Simulation summary

formula & space group & case & functional & theoretical E$_{g}$ [eV] \\
\hline
Be$_{2}$Si$_{2}$NAs$_{3}$ & C2 & - & PBEsol0 & 2.09 \\
Ti$_{2}$Ge(101) & I4/mcm & thickness t = 3.9 Å & HSE06 & 0.00 \\